compound & case & theory & remark & energy of the reversed state relative to the start, with the dopants left in place [meV per formula unit] & spontaneous polarization (half the charge switched along c) [μC/cm²] \\
\hline
cation-codoped polar orthorhombic ZrO2 containing Mg (6.25% of cation sites) and Nb (12.5% of cation sites) & unstressed, a single quasi-random Zr26Nb4Mg2O64 supercell, uniform P reversal in which polar and spacer layers trade places & r2SCAN meta-GGA & not checked against measurements & 0.4 & 49.8 \\
polar orthorhombic (Pca21) ZrO2 with Be on 3.12% of the cation sites and compensating vacancies on 1.56% of the O sites & (001) film at +2% biaxial strain, one quasi-random Zr31BeO63 cell, uniform polarization reversal through the tetragonal structure & DFT-LDA & not checked against measurements; the tetragonal structure is distorted & 2.9 & 45.8 \\